Computed values

| Formula | Space group | Case | Method | Remark | Result |
|---|---|---|---|---|---|
| alpha-quartz SiO2 | P3221 | Sn on Si's site next to interstitial Cu, charge 0, spin 1/2, about C1 symmetry, nucleus: Cu with 3 O at 1.97 to 2.05 Å, part of the defect, 3.0 Å from the atom with the most spin | HSE | transition-metal guests' couplings missed their lab check; this charge is never the stable one | isotropic ⁶³Cu HFCC -20.8 MHz; ⁶³Cu anisotropic hyperfine constant b (A∥ = a + 2b) -4.29 MHz |
| SiC | P63mc | recoiling C atom, 4H polytype, on one of the polytype's inequivalent sites, bonded to 4 Si, 192-atom cell at 0 K, kicked along [-1 0.52 0.48 0.73], 45° from pointing at a bonded neighbour, on a line that passes 0.9 Å from the Si atom 4.3 Å ahead | r²SCAN molecular dynamics | not checked against measurements | displacement threshold T$_d$ for residual damage of any type 26.0 eV; TDE for Frenkel pair production (PKA or any other atom) 26.0 eV |
| organosilicate glass (SiCOH) with CH2 as a quarter of its bridges (modelled as Si32C16O48H32) | - | reaction Si-C + HBr → Si-Br + H-C of one molecule with one Si-C bond, at one 1.87 Å bond picked for a low transition state, with the attacked Si bonded to 2 O and 2 C, and the leaving C to 2 H and 2 Si at angles of 108°, 108° and 120° to the bond | PBE0-D3(BJ) on r²SCAN+rVV10 geometries | the same calculation in r2SCAN+rVV10 missed its lab check on reaction energies; the glass is a bond-switching model | product-state energy with the free molecule plus empty glass as the zero of energy (negative = more stable) 0.12 eV |
| amorphous oxide of Ga and Zn in the atomic ratio 2:1 | - | O atom (bonded to 2 Ga and 1 Zn; 2.81 Å from the defect) at an O vacancy holding one H (charge -1; as H on metal; the missing O was bonded to 2 Ga and 1 Zn; nearest metals Ga at 1.8 Å, Ga at 1.9 Å, Ga at 3.1 Å, Ga at 3.1 Å and Zn at 3.3 Å) | LAK on r²SCAN geometries | such values missed their lab check; a learned potential made the glass; metals trap two of the electrons | ¹⁷O QCC (C_Q) 4.07 MHz |
| baddeleyite-type HfO$_2$ | - | Si dopant on a Hf site adjacent to a Lu dopant on a Hf site ($\mathrm{Si_{Hf}}$–$\mathrm{Lu_{Hf}}$), charge 0, spin 1/2, about C1 symmetry, nucleus: Hf with 7 O at 2.05 to 2.23 Å, 2.16 Å from the atom with the most spin | DD-PBE0 on HSE06 geometries | a lower, rearranged state exists | local spin population from Voronoi analysis -0.004 electrons |
| diamond cubic Si | Fd-3m | Au on Si's site next to In on Si's site, charge +1, spin 1/2, about Cs symmetry, nucleus: Si with 3 Si at 2.33 to 2.35 Å and 1 In at 2.54 Å, 6.27 Å from the atom with the most spin | PBEsol on HSE06 geometries | the isotropic part lacks core polarization | isotropic ²⁹Si hyperfine parameter A$_{iso}$ -11.5 MHz; axial component b of the ²⁹Si hyperfine tensor (A∥ = a + 2b) -6.76 MHz |
| reaction of adsorbed RhCl(PF3)2 with adsorbed BH2 to form adsorbed Rh(PF3)2 and BH2Cl on Rh(100) | - | - | harmonic transition-state theory on r²SCAN+rVV10//rev-vdW-DF2 | the same calculation in rev-vdW-DF2 missed its lab check on barriers; a bond is so stretched that an adsorbate may be little more than its pieces; only an estimate, as no saddle converged; further bonds break past the saddle | common logarithm of the rate constant of the forward reaction in s⁻¹ per site, at 200 °C and unit coverages 1.0; common logarithm of the rate constant of the forward reaction in s⁻¹ per site, at 300 °C and unit coverages 3.0; common logarithm of the rate constant of the forward reaction in s⁻¹ per site, at 400 °C and unit coverages 4.4 |
| amorphous In-Ga-Zn oxide (In:Ga:Zn = 3:1:1) | - | In atom (bonded to 5 O; 3.49 Å from the defect) at an O vacancy with one H 4.0 Å away (charge -1; as H on metal; the missing O was bonded to 2 In and 2 Zn; the metals nearest to the vacant site are Ga at 1.6 Å, In at 1.6 Å, Zn at 2.1 Å, Ga at 3.2 Å and Zn at 3.4 Å) | r²SCAN | not checked against measurements; a learned potential made the glass; it may ionize in a larger cell; metals trap two of the electrons, and in HSE06 such forms are almost never as stable as charge +1; without the cell's charged background, about 0.2 eV higher per unit of positive charge; with the core hole its sign may differ | initial-state In 1s binding energy relative to the average for indium in the defect-free film -0.24 eV; initial-state ΔBE(In 1s) vs. the same atom without the defect -0.21 eV |
| a-InGaZnO (In:Ga:Zn = 1:1:2) | - | O atom (bonded to 1 In, 1 Ga and 1 Zn; 2.88 Å from the defect) at an O vacancy (charge 0; the missing O was bonded to 1 Ga and 2 Zn; nearest metals Zn at 1.6 Å, Ga at 1.6 Å, Zn at 2.1 Å, Zn at 3.3 Å and Ga at 3.3 Å) | r²SCAN | not checked against measurements; a learned potential made the glass; includes a lasting rearrangement of the glass; with the core hole its sign may differ | initial-state O 1s binding energy relative to the average for oxygen in the defect-free film -0.30 eV; initial-state ΔBE(O 1s) vs. the same atom without the defect -0.08 eV |
| InN | - | Ag interstitial ($\mathrm{Ag_{i}}$) | DD-RSH-CAM | - | minimum Ag–N interatomic distance in charge state +1 2.28 Å |
| AlN | - | N vacancy adjacent to a Mg dopant on an Al site ($\mathrm{V_{N}}$–$\mathrm{Mg_{Al}}$), charge +1, spin 1/2, about Cs symmetry, nucleus: N with 4 Al at 1.85 to 1.91 Å, 1.85 Å from the atom with the most spin, mean of 2 alike | r²SCAN on HSE06 geometries | in a test radical the isotropic part was over 25% off the all-electron value | isotropic hyperfine parameter A$_{iso}$ of ¹⁴N 6.66 MHz; ¹⁴N anisotropic hyperfine constant b (A∥ = a + 2b) 1.87 MHz |
| Br-terminated Ge(100)-(2×1) (one Br per dimer atom) | - | etch step (*Ge)GeBr3 + HBr(g) → *GeH + GeBr4(g) (HBr breaking the last Ge-Ge back bond; once the site has reacted with 2 Br2), 1.28 nm² cell | r²SCAN+rVV10 | includes the strain of a crowded layer; its k-points omit Γ, so the gap may be too wide | highest occupied orbital energy of the initial slab on the absolute vacuum scale -6.27 eV; E$_{LUMO}$ − E$_{vac}$ of the slab before reaction -5.18 eV |
| monoclinic ZrO$_2$ | #14 | Hf dopant on a Zr site adjacent to a Ge dopant on a Zr site ($\mathrm{Hf_{Zr}}$–$\mathrm{Ge_{Zr}}$), charge +1, spin 1/2, about C1 symmetry, nucleus: Ge with 6 O at 1.85 to 2.15 Å, part of the defect, 2.88 Å from the atom with the most spin | HSE | the isotropic part lacks core polarization | ⁷³Ge principal hyperfine coupling constant of smallest magnitude -0.29 MHz; principal HFCC A(⁷³Ge), intermediate in magnitude -0.43 MHz; germanium-73 hyperfine interaction along the principal axis of strongest coupling -0.64 MHz |
| subsurface interstitial O under the Pt(111) surface | - | the most weakly bound atom of an adsorbed layer of 4.2 O atoms/nm² (2 per cell), with the others left on the surface, most stable site 2.15 to 4.3 Å deep | rev-vdW-DF2 | this method missed its lab check on pure metals | ΔE vs. O(ads) 2.36 eV |
| gaseous Mo(cod) | - | name: (1,5-cyclooctadiene)molybdenum | binary-encounter-Bethe (BEB) theory on G0W0 levels//ωB97X-D3(BJ) | not checked against measurements | maximum of the total ionization cross section σ$_{ion}$(E) for electron collisions 31.8 Å²; electron impact energy at maximum σ$_{ion}$ 66 eV |
| HCO adsorbed on Ru(10-15) precovered with 1.2 dmpd per nm² | - | 1.69 nm² cell, dmpd: 2,4-dimethylpentadienyl | rev-vdW-DF2 | this method missed its lab check on clean surfaces; the clean surface's cell may differ in width | change in adsorption energy relative to the clean surface (positive = weaker binding) -0.03 eV |
| W(110) with half a monolayer of O adsorbed at three-fold hollows in a (2×1) pattern | - | surface W atom (bonded to O and 10 W, and to In of the adsorbate; 1.2 Å below the adsorbate-free surface's top heavy atom; one of 2 alike) beside the adsorbed product of the step InMe3 → InMe2* + Me*, coverage 0.88 per nm² | r²SCAN on r²SCAN+rVV10 geometries | the product may have lower forms | Q$_{Bader}$ of W (ground state) 0.35 e; W Bader charge (core-hole state, incl. hole charge) -0.23 e |
| amorphous oxide of Ga and Zn in the atomic ratio 1:2 | - | Ga atom (bonded to 4 O; 3.62 Å from the defect) at an O vacancy holding two H (charge 0; as two H on metals; the missing O was bonded to 1 Ga and 3 Zn; nearest metals Ga at 1.8 Å, Zn at 2.1 Å, Zn at 2.2 Å, Zn at 3.1 Å and Zn at 3.2 Å) | HSE06 on r²SCAN geometries | such values missed their lab check; a learned potential made the glass; includes a lasting rearrangement of the glass | ⁷¹Ga quadrupolar coupling constant C_Q 11.8 MHz |
| a-InGaZnO (In:Ga:Zn = 1:1:4) | - | Zn atom (bonded to 3 O; to 4 O without the defect; 1.90 Å from the defect) at an O vacancy (charge 0; the missing O was bonded to 4 Zn; nearest metals Zn at 1.6 Å, Zn at 1.9 Å, Zn at 1.9 Å, Zn at 3.0 Å and In at 3.6 Å) | HSE06 on r²SCAN geometries | such values missed their lab check; a learned potential made the glass | zinc-67 quadrupolar coupling C_Q -8.0 MHz |
| hydroxylated β-Ga2O3(010), with 5.8 terminal OH and 5.8 bridging OH per nm² | - | C atom (in C4H10GaO; bonded to 2 H, O and C) of the adsorbed product of the step O-GaEt2* + N2O → O-GaEt(OEt)* + N2 (earlier: GaEt3 binds at O-H and loses Et as C2H6), coverage 0.73 per nm² | r²SCAN ΔSCF on r²SCAN+rVV10 geometries | its lab check passed, but had no case like this; the product may have lower forms | C 1s core ionization energy (relative to the vacuum level of the surface with no adsorbate, calibrated using one experimental peak) 291.33 eV |
| CdI2-type HfS$_2$ | - | Ag dopant on a Hf site ($\mathrm{Ag_{Hf}}$), with the pure elements as reservoirs | HSE | a lower state may be missing; a hybrid suits this metal reservoir poorly; not checked against measurements | formation energy for E$_F$ in the middle of the band gap 7.10 eV; most stable charge state with the Fermi level at midgap -2 e; energy of formation for net charge -2 with the electron chemical potential at the VBM 8.96 eV; energy of formation for net charge -3 with the electron chemical potential at the VBM 10.50 eV |
| a-InGaZnO (In:Ga:Zn = 2:1:2) | - | O atom (bonded to 1 In and 3 Zn; 3.35 Å from the defect) at interstitial H (charge +1; as a hydroxyl; nearest metals Zn at 2.5 Å, In at 2.6 Å, In at 2.7 Å, Zn at 2.9 Å and In at 3.1 Å) | r²SCAN | such values missed their lab check; a learned potential made the glass | ¹⁷O QCC (C_Q) -3.37 MHz; asymmetry parameter η of the electric field gradient tensor 0.63 |
| amorphous oxide of In and Zn in the atomic ratio 1:5 | - | O atom (neighbours Zn at 1.91 Å (which has 4 O), Zn at 1.98 Å (5 O), Zn at 2.05 Å (5 O), In at 2.21 Å (6 O); 3.62 Å from the defect) at an O vacancy holding two H (charge 0; as two H on metals; the missing O was bonded to 2 In and 2 Zn; nearest metals Zn at 1.9 Å, In at 2.2 Å, In at 2.5 Å, Zn at 2.7 Å and Zn at 3.6 Å) | LAK ΔSCF on r²SCAN geometries | not checked against measurements; a learned potential made the glass | O 1s core-level shift (CLS) from the mean O binding energy in the pristine film -0.43 eV |
| hexagonal La$_2$O$_3$ | #164 | Zn dopant on a La site ($\mathrm{Zn_{La}}$), charge -2, spin 1/2, about Cs symmetry, nucleus: O with 1 Zn at 2.14 Å and 3 La at 2.40 to 2.43 Å, 2.14 Å from the atom with the most spin, mean of 3 alike | DD-PBE0 on HSE06 geometries | this charge is never the stable one | isotropic ¹⁷O HFCC -55.6 MHz; electron–nuclear dipolar coupling constant T for ¹⁷O (A∥ = A$_{iso}$ + 2T) -6.07 MHz; oxygen-17 quadrupole coupling constant (QCC) -2.52 MHz; local spin population from Voronoi analysis 0.051 electrons |